DFT results

amorphous form of InGaZnO4, O atom (neighbours Ga at 1.84 Å (which has 4 O), Zn at 1.86 Å (4 O), In at 2.21 Å (6 O); 2.34 Å from the defect) at an O vacancy holding one H (charge +1; as H on metal; the missing O was bonded to 1 In and 2 Ga; nearest metals Ga at 1.9 Å, Ga at 2.1 Å, In at 2.3 Å, Zn at 2.8 Å and Zn at 3.1 Å)
functional: HSE06 ΔSCF on r2SCAN geometries
remark: not checked against measurements; a learned potential made the glass; includes a lasting rearrangement of the glass; without the cell's charged background, about 0.2 eV higher per unit of positive charge
ΔE_B(O 1s) with respect to the pristine-film O average: -0.06 eV